DFT results

When a surface O atom (bonded to H and Si, and to Hf of the adsorbate; donating an H bond to O; 0.1 Å below the adsorbate-free surface's top heavy atom) beside the adsorbed product of the step O-H* + HfBr4 → O-HfBr3* + HBr on α-cristobalite SiO2(101) with 4.9 single silanols per nm² (coverage 0.61 per nm²) is calculated with r²SCAN+rVV10 (remark: the product may have lower forms), the r(O-H) is 0.98 angstrom, the r(O-Si) is 1.68 angstrom, the O–Hf bond length to the adsorbate is 2.34 angstrom and the length of the hydrogen bond donated to oxygen, measured between H and the acceptor is 2.11 angstrom. When an O atom (in C9H24HfN3O3; bonded to H and O; donating an H bond to O) of the adsorbed product of the step O-Hf(NEtMe)3* + O3 → O-Hf(NEtMe)2(NMeCHMe-OOOH)* (earlier: Hf(NEtMe)4 binds at O-H and loses NEtMe as HNEtMe) on hydroxylated monoclinic HfO2(-111) surface (2.3 terminal OH/nm², 2.3 bridging OH/nm²) (at a coverage of 0.76/nm²) is calculated with r²SCAN+rVV10 (remark: the product may have lower forms), the r(O-H) is 1.00 angstrom, the O–O bond length is 1.41 angstrom, the length of the hydrogen bond donated to oxygen, measured between H and the acceptor is 1.77 angstrom and the height above the topmost non-hydrogen atom of the adsorbate-free surface is 1.4 angstrom. When a surface O atom (bonded to H and 2 Al, and to Ga of the adsorbate; donating 2 H bonds to O; level with the adsorbate-free surface's top heavy atom) beside intact adsorbed GaCl on hydroxyl-terminated α-Al2O3(0001) at a bridging OH coverage of 15.3 nm⁻² (at a coverage of 0.73/nm²) is calculated with r²SCAN+rVV10 (remark: partly dissociated, with a bond stretched by over 18%), the r(O-H) is 0.98 angstrom, the minimum bond distance r_min(O–Al) is 1.85 angstrom, the largest bonded O–Al distance is 1.98 angstrom, the O–Ga bond length to the adsorbate is 2.17 angstrom and the closest H···O contact among donated hydrogen bonds is 1.99 angstrom.